Computed values

- Si(100)(2×1)-F, one F atop each dimer atom, etch step (*Ge)2(*SiF)SiF + HF(g) → (*Ge)2SiF2 + *SiHF (HF breaking the Si-Si dimer bond; Ge in place of two of the site's Si neighbours), periodic surface cell, 1.18 nm² in area: transition-state theory on r2SCAN+rVV10 (remark: this method missed its lab check on barriers) common logarithm of the reaction frequency per free site in s⁻¹ at 25 °C, gas supplied at 1 Torr -15.9, common logarithm of the reaction frequency per free site in s⁻¹ at 250 °C, gas supplied at 1 Torr -7.7, common logarithm of the reaction frequency per free site in s⁻¹ at 600 °C, gas supplied at 1 Torr -3.2, log10 of the rate constant (s⁻¹) from the adsorbed state at 25 °C -11.5, log10 of the rate constant (s⁻¹) from the adsorbed state at 250 °C -1.2, log10 of the rate constant (s⁻¹) from the adsorbed state at 600 °C 4.3
- α-cristobalite SiO2(101) with a surface fluorine density of 4.9 nm⁻², etch step (*O)SiF3 + FNO(g) → *ONO + SiF4(g) (FNO breaking the last Si-O back bond; once the site has reacted with 2 HF), simulation box with 1.63 nm² in-plane area: transition-state theory on rev-vdW-DF2//r2SCAN+rVV10 (remark: r2SCAN+rVV10 missed its lab check on barriers; a lower path may exist) decadic logarithm of the barrier-crossing frequency per vacant site in s⁻¹ from the gas at 1 Torr and 25 °C -4.5, decadic logarithm of the barrier-crossing frequency per vacant site in s⁻¹ from the gas at 1 Torr and 250 °C -2.4, decadic logarithm of the barrier-crossing frequency per vacant site in s⁻¹ from the gas at 1 Torr and 600 °C -1.2, log10 of the rate constant in s⁻¹ for reaction from the adsorbed state at 25 °C -0.8, log10 of the rate constant in s⁻¹ for reaction from the adsorbed state at 250 °C 4.2, log10 of the rate constant in s⁻¹ for reaction from the adsorbed state at 600 °C 6.9